Al3Sc2Ge2, (100) thin film, approximately 10 Å thick, indexed in the ordered unit cell, with Ga on the outermost Al sites by DFT-PBEsol → WF 4.1 eV
Ti3Sn (space group Cmcm), (010) surface, 15.6 Å film by HSEsol → WF 4.1 eV
MgZrNi2 (space group Amm2), (010) surface, 10.1 Å film by TASK → WF 3.3 eV
AlGa5Mg6 (space group #71), (001) facet, 19.2-Å-thick slab by r²SCAN+D3(BJ)+SOC → WF 3.7 eV
Y4SrSe5 (space group #12), (110) facet, 7.7-Å-thick slab by r²SCAN+SOC → WF 3.3 eV
Sc5SeS5 (space group #12), (100) facet, 5.5-Å-thick slab by DFT-HSE06 → WF 3.3 eV
PtZr2Mg (space group #99), (110) facet, 11.7-Å-thick slab by DFT-PBEsol → WF 3.9 eV
InCo (space group #191), (10-10) facet, 10.4-Å-thick slab by DFT-HSE06 → WF 4.2 eV
Ge2Te3 (space group #162), free-standing 2D crystal, 1-layer by r²SCAN+SOC → WF 5.1 eV
MnMo2V6 (space group #12), (010) facet, 4.3-Å-thick slab by DFT-HSE06 → WF 4.8 eV
CoY3Te (space group #11), (010) facet, 9.7-Å-thick slab by DFT (LDA) → WF 3.3 eV
Ga2PdIrLa (space group #129), (100) facet, 4.3-Å-thick slab by MS0 → WF 3.4 eV
Ag4Pt7 (space group #12), (001) facet, 6.7-Å-thick slab by DFT-r2SCAN → WF 5.5 eV
Ti4MoC4 (space group I4/m), (001) surface, 8.6 Å film by DFT-PBEsol → WF 4.1 eV
SnCuNb (space group #62), (010) facet, 7.8-Å-thick slab by BLYP → WF 3.6 eV
ZnNbSc2 (space group #123), (110) facet, 4.3-Å-thick slab by r²SCAN+SOC → WF 3.7 eV
CuClI (space group #12), free-standing 2D crystal, 2 ML by r²SCAN+rVV10 (remark: doubtful) → WF 5.9 eV
RuW4V5, (101) thin film, film thickness ~9 Å, {510}-oriented with respect to the parent cubic axes by DFT-PBEsol → WF 4.0 eV
Sb4STe5, phosphorus-for-tellurium substitution (site 3 of 3) in a sheet, 1-in-10 replacement by DFT-PBEsol → WF 5.0 eV
In4Ni4Ca3, (001) thin film, approximately 8 Å thick, indexed in the ordered unit cell, with Tl on the outermost In sites by DFT-HSE06 (remark: doubtful: this k-mesh is coarse for a metal) → WF 3.9 eV
Ag2In3 (space group C2/m), (100) surface, 9.0 Å film by DFT-HSE06 → WF 4.2 eV
RuPtNi2 (space group I-4m2), (100) surface, 5.4 Å film by DFT-r2SCAN → WF 5.1 eV
RuSb (space group #62), (010) facet, 9.5-Å-thick slab by DFT-PBEsol → WF 4.6 eV
RhPt2Al3 (space group P4/mmm), (110) surface, 4.1 Å film by optB88-vdW → WF 4.8 eV
Pd5Se (space group #12), (100) facet, 11.5-Å-thick slab by OFR2 → WF 4.6 eV
Hf2Ni3CuAl2 (space group P3m1), (11-20) surface, 6.1 Å film by r²SCAN+rVV10 → WF 4.6 eV
AgTiZr, (101) thin film, roughly 10 Å in thickness, outermost Ag sites occupied by Zn by DFT-r2SCAN → WF 3.9 eV
BaPdGe (space group P213), (001) surface, 13.5 Å film by DFT-HSE06 → WF 3.0 eV
Ga2AuLa3 (space group #123), (110) facet, 10.6-Å-thick slab by DFT-PBEsol → WF 2.9 eV
LaBa3S4 (space group #13), (110) facet, 11.1-Å-thick slab by vdW-DF2 → WF 1.4 eV
AgIrLa2 (space group #166), (11-20) facet, 8.4-Å-thick slab by vdW-DF-cx → WF 2.9 eV
CdPdCa (space group #62), (010) facet, 8.6-Å-thick slab by DFT-HSE06 → WF 3.4 eV